Calculated properties

[PET-OMAD-S (machine-learned potential)] Ta₃WN₄ (space group P6̄m2): Voigt–Reuss–Hill shear modulus = 187.7 GPa, VRH Young's modulus = 473.3 GPa, C11 = 564.2 GPa, C12 = 195.7 GPa, C13 = 196.1 GPa, C33 = 671.8 GPa
[PET-OMat-S (machine-learned potential)] Fe₂NiPt₅ (space group I4/mmm): Voigt–Reuss–Hill shear modulus = 92.90 GPa, VRH Young's modulus = 232.8 GPa, Γ-point frequency of the computational cell's topmost phonon branch = 216.1 cm-1, ΔH_mix relative to FeNi₃ (Pm3̄m) and FePt₃ (Pm3̄m) = -16.60 meV per atom, ν_VRH = 0.253, longitudinal sound speed in the polycrystalline material = 4.114 km s⁻¹